Simulation summary

wurtzite AlN (P63mc), Na on Al's site, charge 0, spin 1, about Cs symmetry, nucleus: N with 3 Al at 1.88 to 1.91 Å and 1 Na at 2.21 Å, with the most spin, mean of 2 alike | DFT-HSE06 | net p spin on the atom (in its PAW sphere): 0.495 electrons
amorphous gallium-zinc oxide (2:1 Ga:Zn), Zn atom (bonded to 4 O; 3.93 Å from the defect) at an O vacancy (charge 0; the missing O was bonded to 2 Ga and 1 Zn; nearest metals Ga at 1.4 Å, Ga at 1.7 Å, Zn at 2.3 Å, Ga at 3.1 Å and Ga at 3.1 Å) | LAK on r²SCAN geometries (remark: such values missed their lab check; a learned potential made the glass) | quadrupole coupling C_Q of ⁶⁷Zn: 21.3 MHz
CHCHCCHCH2CHC* + O* → CCHCH2CHCCHC* + OH* step on the (111) surface of Pt | non-spin-polarized r²SCAN+rVV10//rev-vdW-DF2 in VASP (remark: the same calculation in rev-vdW-DF2 missed its lab check; these minima needn't be the lowest) | forward barrier from the local minimum just before the transition state: 1.442 eV | reverse barrier from the local minimum just after the transition state: 1.277 eV
clean Ir(111) single-crystal surface, ordered monolayer of the phosphonic acid C6H7O3P (R-PO(OH)2 → RPO3* + H2, R = phenyl), packing density 4.49 molecules/nm², 2 per supercell | rev-vdW-DF2 (remark: this kind of calculation missed its lab check; such tilts were far too large) | mean tilt of the tails from the surface normal: 2 degrees